Q: What does rev-vdW-DF2 give for Mo interstitial within a freestanding 2H-MoTe<sub>2</sub> monolayer?
A: The most stable charge with Fermi level in mid gap is 0.00 e.

Task: estimate the rev-vdW-DF2//r2SCAN+rVV10 result for the removal of one surface atom as GeH2(g) on Si<sub>0.5</sub>Ge<sub>0.5</sub>(100)-(2×1), with one H on each dimer atom, after adsorbing 2.4 HF per nm² (1.23 nm² cell) (remark: not checked against measurements; a rebuilt layer, which a real surface needn't reach; an upper bound; one random arrangement of the alloy).
Answer: removal energy (at the easiest site found, with any ligands taken from the surface) 2.74 eV